RPBE-D3//r²SCAN+rVV10 predicts that MeSH adsorbed on dried amorphous SiO2, with strained, exposed Si and 1.4 free OH per nm² (molecular adsorption, coverage 0.69 nm⁻²) (remark: the same calculation in r2SCAN+rVV10 missed its lab check; one small patch, and a learned potential made the glass; the surface is metastable, as it has a lower form) has an adsorption energy (negative if bound) of -0.87 eV.